First-principles data

| crystal | functional | energy of the triplet relative to the singlet [kJ/mol] |
|---|---|---|
| gaseous Rh(CH3O)3 | ωB97M-V//ωB97X-D3(BJ) | 30.8 |
| gaseous Co(CH3)(CO)3 | r2SCAN-D4//ωB97X-D3(BJ) | 42.8 |